Calculated properties

crystal	space group	case	functional	remark	result
cation-codoped polar orthorhombic ZrO2 containing La (6.25% of cation sites) and Ta (6.25% of cation sites)	-	(001) thin film, -2% epitaxial strain, one Zr28La2Ta2O64 SQS supercell, lowest unconstrained path found for ferroelectric switching of 32 f.u.	DFT-LDA	not checked against measurements	switching barrier 11.3 meV per formula unit
HfO2	Pca21	Sc on Hf's site next to interstitial H, charge -1, spin 1/2, about C1 symmetry, nucleus: O with 4 Hf at 2.11 to 2.27 Å, 2.7 Å from the atom with the most spin	DD-PBE0 on HSE06 geometries	this charge is never the stable one; the electron may be partly the host's own; the sign means little, as η is near 1	quadrupole coupling eQVzz/h of ¹⁷O -1.14 MHz
hexagonal GaN	-	Al(Ga)-Li(Ga) complex, charge -1, spin 1/2, about C1 symmetry, nucleus: Al with 4 N at 1.83 to 1.92 Å, part of the defect, 3.87 Å from the atom with the most spin	r2SCAN on HSE06 geometries	the isotropic part lacks core polarization	isotropic ²⁷Al hyperfine coupling a -1.80 MHz; axial ²⁷Al hyperfine coupling b (A∥ = a + 2b) 0.28 MHz
Ti(OiPr)4 adsorbed on hydroxylated bixbyite In2O3(111), with 3.4 bridging OH per nm²	-	not dissociated, surface concentration 0.56E14 cm-2	r2SCAN+rVV10	-	net Bader charge on the adsorbate -0.08 e; vacuum level shift on adsorption -0.51 eV
arsenic-vacancy–oxygen complex near the interface of Al2O3-capped cation-terminated In0.5Ga0.5As(001)	-	2.0 Å deep in In0.5Ga0.5As, from interface 1 at its cation-terminated top (001) face bordering Al2O3	HSE06 hybrid DFT	one site in one model; includes a wider rearrangement of the stack; not checked against measurements	binding energy (positive if bound) relative to a free O atom (charge +1 before and after) 5.66 eV; binding energy (positive if bound) relative to a free O atom (charge 0 before and after) 5.33 eV; binding energy (positive if bound) relative to a free O atom (charge -1 before and after) 5.20 eV; binding energy (positive if bound) relative to a free O atom (Fermi level at the VBM of In0.5Ga0.5As) 5.66 eV; binding energy (positive if bound) relative to a free O atom (Fermi level at mid-gap of In0.5Ga0.5As) 5.66 eV; binding energy (positive if bound) relative to a free O atom (Fermi level at the CBM of In0.5Ga0.5As) 5.66 eV
cubic C	Fd-3m, cubic	lithium interstitial at the Lomer edge dislocation, Burgers vector 1/2⟨110⟩, line along ⟨110⟩, glide plane (001), core structure: 5/7 ring, one defect per 10.1 Å of line	HSE06 on r2SCAN geometries	not checked against measurements; the crystal between the cell's cores is strongly sheared	most stable charge state (at the core, Fermi level at mid-gap) 0.00 e; most stable charge state (in the bulk, Fermi level at mid-gap) 1 e; transition level above the bulk valence band (+1/0, at the core) 2.48 eV; transition level above the bulk valence band (0/-1, at the core) 3.01 eV
hydroxylated monoclinic ZrO2(-111) surface (4.5 bridging OH/nm²)	-	Zr atom (in C7H12NZr; bonded to H, N and 5 C, and to 2 O of the surface) of the adsorbed product of the step O-Zr(C5H5)(NMe2)2* → O-ZrH(C5H5)(NMe2)* + MeN=CH2 (earlier: ZrCp(NMe2)3 binds at O-H and loses NMe2 as HNMe2), surface concentration Γ = 0.75 nm⁻²	r2SCAN ΔSCF on r2SCAN+rVV10 geometries	its lab check passed, but had no case like this; the product may have lower forms; less sure for a transition metal in a compound	core-level Zr 3d5/2 binding-energy shift (relative to the substrate's own line) -0.68 eV; initial-state part of the Zr 3d5/2 shift (relative to the substrate's own line) -0.52 eV; final-state (screening) part of the Zr 3d5/2 shift (relative to the substrate's own line) -0.16 eV
rhombohedral AlLaO3	-	Au(La)	r2SCAN with HSE06 band edges	a lower state may be missing	zero phonon line (electron capture at charge 0) 3.57 eV; relaxation energy (electron capture at charge 0) 1.46 eV; mean phonon energy (electron capture at charge 0) 59 meV; classical barrier to nonradiative capture (electron capture at charge 0) 0.76 eV; emission width at 300 K (electron capture at charge 0) 0.77 eV
NH_ads + O_ads -> OH_ads + N_ads on CoSi2(110) (mixed Co/Si-terminated)	-	-	harmonic transition-state theory on RPBE//rev-vdW-DF2	-	log10 of the forward rate constant in s⁻¹ (200 °C, per site at unit coverages) -3.0; log10 of the forward rate constant in s⁻¹ (300 °C, per site at unit coverages) -0.3; log10 of the forward rate constant in s⁻¹ (400 °C, per site at unit coverages) 1.6; log10 of the backward rate constant in s⁻¹ (300 °C, per site at unit coverages) 12.7
oxygen-transfer redox reaction Ir(CH2CHCH2)(CO)3(g) + N2O(g) → IrO(CH2CHCH2)(CO)3(g) + N2(g)	-	-	PBE0-D3(BJ)//ωB97X-D3(BJ)	the same calculation in ωB97M-V missed its lab check on transition metals' reaction enthalpies; a species has a lower, rearranged form	reaction enthalpy at 298 K 37.8 kJ/mol
breakup of surface-bound SiH2Cl into an adsorbed SiH2 fragment and one chlorine adatom on the scandium/silicon-terminated (010) face of ScSi (c the shortest axis, b the longest)	-	-	rev-vdW-DF2	this method missed its lab check	activation barrier from the adsorbed reactant 0.00 eV
SiF4 on clean Al(111)	-	not dissociated, surface concentration 0.91E14 cm-2	r2SCAN+rVV10	-	deformation energy of the surface 0.00 eV; deformation energy of the adsorbate 0.00 eV; interaction energy of the deformed adsorbate and surface -0.21 eV; nonlocal dispersion term of the adsorption energy -0.14 eV; zero-point energy change on adsorption 0.00 eV; highest harmonic wavenumber of the adsorbate 1022 cm-1
amorphous SiBCN with 8% H (modelled as Si28B24N54C8H10)	-	reaction B-N + HBr → B-Br + H-N of one molecule with one B-N bond, at one 1.44 Å bond picked as typical, with the attacked B bonded to 2 N and 1 C, and the leaving N to 2 B and 1 Si at angles of 98° and 129° to the bond, at the transition state	r2SCAN+rVV10	the glass is a bond-switching model; the attacked bond doesn't fully break	imaginary wavenumber with the rest of the glass held still 934 cm-1; distance from the attacked B to the leaving N 1.54 Å; distance from the attacked B to the molecule's Br 2.11 Å; distance from the molecule's Br to the transferred H 1.59 Å; distance from the leaving N to the transferred H 1.67 Å
hexagonal AlTi2N	P63/mmc, hexagonal	vacancy-mediated beryllium diffusion, on the Al sublattice, in a pair with one Al vacancy	PBEsol on r2SCAN geometries	not checked against measurements	solute-vacancy binding energy (positive if they attract) -0.04 eV
CH3CH(CH3)NC(CH2)NCH(CH3)CH3* dissociating to CH3CH(CH3)NC(CH2)NC(CH3)CH3* + H* on Al/Cu-terminated η2-CuAl(001) (b < c < a)	-	-	RPBE//rev-vdW-DF2	-	activation barrier from the adsorbed reactant 1.34 eV
SiH2Cl2 adsorbed on GaAs(100)-(2×2), ending in As dimers with one H each	-	coverage 0.78 per nm², intact	RPBE-D3//r2SCAN+rVV10	not checked against measurements	adsorption energy (negative if bound) -0.39 eV
fluorinated wurtzite-phase ZnO(10-10) carrying 11.9 F/nm²	-	F atom (bonded to 3 Zn of the surface) of reacted F2 (split into 2 × F (on Zn)), surface concentration Γ = 0.75 nm⁻²	HSE06 ΔSCF on r2SCAN+rVV10 geometries	its lab check passed, but had no case like this; the surface is metastable, as it has a lower form; other products may be lower	core-level F 1s binding energy (from the vacuum level of the adsorbate-free surface, calibrated to one measured line) 691.99 eV
diffusion of the pair of substitutional Ti and a vacancy on Ni sites along the Σ5 (310)[001] symmetric tilt grain boundary in CsCl-type NiAl	-	-	RPBE	not checked against measurements; a path might leave an antisite behind; may depend on the cell's width; a lower path may exist	migration barrier (along [1-30]) 3.81 eV; migration barrier in the easiest direction minus the bulk's -0.76 eV; migration barrier in the easiest direction minus the bulk's, plus the segregation energy -2.48 eV
BaTiO3 in the perovskite structure with 4 La and 4 Ga substituting for Ba and Ti, respectively, per 8 f.u.	-	one SQS realization, stress-free, space group Cc, pseudocubic lattice axes a ≤ b ≤ c, monodomain at 0 K, mechanically clamped	DFT (PBEsol)	the same calculation in r2SCAN+rVV10 missed its lab check; the cell is polar, so this may be a frozen ferroelectric's response	permittivity between fields of ±1 MV/cm (along b) 75.4; polarization induced by 1 MV/cm (along b, in the stiffer sense) 6.11 μC/cm²; energy density stored at 1 MV/cm (along b, in the stiffer sense) 2.87 J/cm³; polarization induced by 1 MV/cm (along b, in the softer sense) 7.06 μC/cm²; energy density stored at 1 MV/cm (along b, in the softer sense) 3.37 J/cm³
Si2N2O	Cmc21	B on Si's site next to N on O's site, charge -1, spin 1/2, about C1 symmetry, nucleus: Si with 4 N at 1.69 to 1.75 Å, 1.69 Å from the atom with the most spin	PBEsol on HSE06 geometries	-	net spin on the atom (in its Voronoi cell) 0.017 electrons
the first transition state in the aqueous oxidation of the Ge-Ge bond of GeH(OH)2-GeH3 (a cluster model of germanium) by H2O2 with F⁻	-	3 further explicit waters, etchant at 1 mol/L, its parts already together, multistep oxidation; at this point: Ge-O forms and 2 H transfers	B3LYP-D4/C-PCM	-	Ge-Ge distance (bond to the leaving group) 2.441 Å; magnitude of the imaginary frequency 285 cm-1; Ge-O distance (forming bond) 2.172 Å; angle between the forming bond and the bond to the leaving group 89 degrees
4H-SiC(0001):OH, with a 1:1 ratio of OH to top-layer Si atoms	-	ordered monolayer of the aminosilane C10H17NSi (O-H* + R-SiMe2(NMe2) → O-SiMe2R* + HNMe2, R = phenyl), coverage 2.04 molecules nm⁻², 1 per surface cell	r2SCAN+rVV10 on rev-vdW-DF2 geometries	not checked against measurements; on the hexagonally stacked one of this polytype's two terraces; the reference surface relaxed to a lower form	reaction energy per molecule (from the uncoated surface and the gas, negative if favourable) -0.61 eV
diffusion of the Al self-interstitial along the coincidence interface of RuAl(110) with Ti(0001)	-	near-coincidence match 10:18, rotated through 5.3°, Ti layer strained in plane by -2.2% and -4.2%	r2SCAN meta-GGA	this method missed its lab check; an idealized interface; metastable, as the host can rebuild around the defect; the defect's lowest form includes an antisite, and might come apart	segregation energy from the same defect in bulk RuAl (negative if bound) -1.86 eV
cubic BAs	-	As(B)-Si(B) complex, charge -1, atom: Si with 5 As at 2.27 to 2.52 Å, part of the defect	PBEsol ΔSCF on r2SCAN geometries	such values missed their lab check; one k-point can split like atoms by about 0.3 eV; the frozen core may make Si's shifts 10 to 20% too large; less sure, as charge may have moved towards the hole	core-level Si 2p binding-energy shift (relative to Si on B's site at charge +1) -1.38 eV